Calculated properties

When HfO8Si2Zr in I-4m2, No. 119 is calculated with HSE06+BSE, the binding energy of the lowest Q = 0 exciton is 0.927 eV, the lowest bright exciton energy is 6.065 eV, the photon energy at which the absorption coefficient reaches 10 μm⁻¹ is 5.979 eV, the spectral reflectance at 589 nm is 10.82 % and the n(589 nm) is 1.980. When O6PbSnTi2 in I4mm, No. 107 is calculated with G0W0+BSE, the binding energy of the lowest Q = 0 exciton is 0.438 eV, the lowest bright exciton energy is 3.574 eV, the photon energy at which the absorption coefficient reaches 10 μm⁻¹ is 3.512 eV, the spectral reflectance at 589 nm is 17.17 % and the n(589 nm) is 2.415. When Lu2NbO8V in I-4m2, No. 119 is calculated with HSE06+BSE (remark: doubtful), the binding energy of the lowest Q = 0 exciton is 1.585 eV and the lowest bright exciton energy is 4.038 eV. When a two-dimensional (2D) nanosheet of β-CuI in P-3m1, No. 164 (1 layer) is calculated with HSE06+BSE, the binding energy of the lowest Q = 0 exciton is 0.862 eV and the lowest bright exciton energy is 2.505 eV. When an Al2CS(110) slab in I-42d, No. 122 (5.3 Å film) is calculated with HSE06+BSE, the binding energy of the lowest Q = 0 exciton is 0.867 eV and the lowest bright exciton energy is 0.867 eV. Experiment gives GeO2 (amorphous) a refractive index of 1.607 (at 589 nm). We ran HSE06+BSE on β-cristobalite-type GeO2 in I-42d, No. 122 and found that its binding energy of the lowest Q = 0 exciton is 1.136 eV, its lowest bright exciton energy is 4.804 eV, its spectral reflectance at 589 nm is 7.004 % and its n(589 nm) is 1.720. When a BiLiSr(100) slab in Pnma, No. 62 (4.0 Å film) is calculated with HSE06+BSE, the binding energy of the lowest Q = 0 exciton is 0.682 eV and the lowest bright exciton energy is 0.609 eV. We ran HSE06+BSE on a two-dimensional (2D) nanosheet of PtSe6SnTi in P312, No. 149 (1 layer) and found that its binding energy of the lowest Q = 0 exciton is 0.353 eV and its lowest bright exciton energy is 0.924 eV.